- cesium magnesium bismuth bromide (CsMgBiBr6) (#149): SevenNet-0 (machine-learned potential) (remark: without LO-TO splitting) maximum zone-center phonon frequency (no LO-TO splitting) 187 cm^-1